First-principles data

formula & symmetry & system & theory & remark & result \\
\hline
WRu$_2$VC$_4$ & Pmm2 & - & r2SCAN meta-GGA & - & ρ 10.39 g/cm^3; mean distance to the closest neighbouring atom 2.118 Å; cell length a 2.826 Å; lattice parameter b 5.492 Å; c 4.992 Å; mean Ru-site bond distance (CN = 6) 2.170 Å \\
Pb3S2Se & I4/mmm & at 4 GPa & HSE06 hybrid DFT & - & calculated minimum direct energy gap 0.544 eV \\
cubic magnesium hexafluorozirconate & - & - & TM & - & atomic volume 15.8 Å^3/atom \\
Rh3Zn5 & Cmmm & - & r2SCAN meta-GGA & - & ρ 9.827 g/cm^3; mean distance to the closest neighbouring atom 2.551 Å; cell length a 6.624 Å; lattice parameter b 7.951 Å; c 4.079 Å; d$_{avg}$ (Rh site to first-shell neighbours) 2.732 Å \\
ZrTi2Ru3 & P4/mmm & - & revTPSS & - & DOS within ~0.2 eV of E$_F$ 0.264 states/eV per atom \\
MgBiO$_3$ & R$\bar{3}$ & -2% (10$\bar{1}$0) biaxial strain & HISS & without LO-TO splitting & highest phonon wavenumber at q = 0 (without LO–TO splitting) 696 1/cm \\
Ba$_3$As$_2$P$_4$N$_8$O$_6$ & P$\bar{1}$ & uniaxial strain ∥ [001]: +2.4% & rev-vdW-DF2 & - & atomic volume 14.2 Å^3/atom \\
Pt2SeS & Fmmm & -0.75% uniaxial strain along [100] & DFT-LDA & - & strain energy 0.524 meV atom⁻¹; axial stress under uniaxial loading (tensile positive) -0.995 GPa \\
KGeO6I & P312 & -1.2% uniaxial strain along [1-100] & r²SCAN+D3(BJ) & - & atomic volume 14.4 Å^3/atom \\
Ta2AgPdAl2 & C2/m & on the lattice of Ta2CuPdAl2 & SevenNet-l3i5 (machine-learned potential) & without LO-TO splitting & highest phonon wavenumber at q = 0 (without LO–TO splitting) 526 1/cm \\
Ge3SiC4 & Pm & - & DFT (PBEsol) & - & DOS within ~0.2 eV of E$_F$ 0.204 states/eV per atom \\
Zr$_5$C & R$\bar{3}$m & - & r2SCAN meta-GGA & - & atomic volume 20.5 Å^3/atom \\